At the PBE level, scandium aluminum phosphide (ScAlP2) [R-3m] shows a near-Fermi-level density of states (DOS, window half-width ≈ 0.2 eV) of 0.137 states/eV per atom.

According to PBE, the Rh-Al compound RhAl3 [Pm-3m] (uniaxial ε_[111] = +2%, ε⊥ = 0) has a near-Fermi-level density of states (DOS, window half-width ≈ 0.2 eV) of 0.336 states/eV per atom, an average electron speed at the Fermi level of 6.002 10⁵ m/s, a strain energy of 3.161 meV/atom and an applied uniaxial stress (σ > 0 for tension) of 3.367 GPa.